1. AlCl2 adsorbed on Ir(111) precovered with 4.8 AlCl per nm², 1.03 nm² cell: optB88-vdW//rev-vdW-DF2 (remark: the same calculation in rev-vdW-DF2 missed its lab check on clean surfaces) formation energy with Al(s), HCl(g) and H2(g) as reference states -4.57 eV, change in adsorbate binding energy from the clean surface (positive = weakened, negative = strengthened) -0.20 eV